Computed values

Calculations on Ti on Mo's site in MoC (P-6m2) (rich limits set by the pure elements or spontaneous vacancies, ignoring other compounds) with optB86b-vdW on r2SCAN geometries (remark: not checked against measurements) yield a solution energy of Ti under Mo-rich conditions, relative to bulk Ti of 0.01 eV and a solution energy of Ti under C-rich conditions, relative to bulk Ti of -0.44 eV. Calculations on substitutional rhodium on the silicon site (Rh_Si) in WSi2 (I4/mmm) with PBEsol on r2SCAN geometries (remark: not checked against measurements; may not be converged with the cell's size) yield a Rh impurity formation energy, referenced to bulk Rh and bulk Si of 2.24 eV. Calculations on one H2 molecule in a-Hf2Si2O5N2 (energetically preferred site in one glass model, centered 2.5 Å from the nearest atom of the unperturbed network, closest approach H–O at 2.47 Å) with r2SCAN+rVV10 (remark: not checked against measurements; a learned potential made the glass) yield an E_sol (vs. free gas, < 0 if bound) of 0.02 eV and a ZPE correction to E_sol of 0.12 eV. With PBEsol on r2SCAN geometries, we obtain for a substitutional osmium impurity (Os_Al) in Al (Fm-3m) (remark: not checked against measurements) an E_sol(Os) vs. bulk Os of -1.01 eV. With PBEsol on rescaled r2SCAN geometries, we obtain for nitrogen at an interstitial site (N_i) in TiB2 (P6/mmm) (minimum-energy position, for NH3 decomposing to dissolved N and free H2) (remark: not checked against measurements) a solution energy without ZPE correction of 5.55 eV and a solution energy including r2SCAN zero-point energy of 5.17 eV. With PBEsol on rescaled r2SCAN geometries, we obtain for phosphorus at an interstitial site (P_i) in WC (P-6m2) (minimum-energy configuration, P uptake from P2 gas) (remark: not checked against measurements; the small cell strains the interstitial, raising its energy) a solution energy without ZPE correction of 4.72 eV and a solution energy including r2SCAN zero-point energy of 4.79 eV. Calculations on I trapped at a vacancy in Pt (Fm-3m) (I next to 12 Pt, including the vacancy's formation, I taken from I2 gas) with RPBE on rescaled r2SCAN geometries (remark: not checked against measurements; run without spin, though r2SCAN would give the crystal moments) yield a solution energy without ZPE correction of 2.52 eV and a solution energy including r2SCAN zero-point energy of 2.53 eV. With r2SCAN+rVV10 on rescaled r2SCAN geometries, we obtain for hydrogen trapped by the nitrogen vacancy in Ta4N5 (I4/m) (lowest-energy V_N site, H neighbors: 5 Ta, incl. E_f(V_N), μ_H from H2(g), μ_N from pure N) (remark: not checked against measurements) a solution energy without ZPE correction of 2.71 eV and a solution energy including r2SCAN zero-point energy of 2.73 eV. With DFT (r2SCAN), we obtain for iodine trapped by the carbon vacancy in TiC (Fm-3m) (I adjacent to 6 Ti and 12 C, including the cost of creating the C vacancy, relative to gas-phase I2 and pure carbon) (remark: not checked against measurements; the small cell strains the trapped impurity, raising its energy) a solution energy without ZPE correction of 6.61 eV and a dissolution energy including zero-point vibrational energy of 6.64 eV. Calculations on carbon trapped by the niobium vacancy in Nb2N (P-31m) (C uptake from CH4 with H2 evolution, at a site bordered by 5 Nb and 2 N, counting the cost of creating the vacancy by moving one Nb to its elemental phase) with r2SCAN+rVV10 on rescaled r2SCAN geometries (remark: not checked against measurements; a site further from the vacancy may bind it more) yield a solution energy without ZPE correction of 3.79 eV and a solution energy including r2SCAN zero-point energy of 3.23 eV. Calculations on Ta dissolved interstitially in amorphous silicon nitride SiN:H with 20% H (total cell charge 0, mean over cells of the lowest-energy site) with DFT (r2SCAN) (remark: not checked against measurements; the glass is a bond-switching model; the glass settled further in some cells) yield an E_sol vs. bulk Ta of 1.73 eV and a solution energy relative to a free Ta atom of -6.19 eV. With PBEsol on r2SCAN geometries, we obtain for substitutional yttrium on the gold site (Y_Au) in AuAl2 (Fm-3m) (rich limits from the elemental reference phases or the onset of spontaneous vacancy formation, neglecting secondary compound phases) (remark: not checked against measurements) a solution energy of Y under Au-rich conditions, relative to bulk Y of 3.02 eV and a solution energy of Y under Al-rich conditions, relative to bulk Y of 1.66 eV.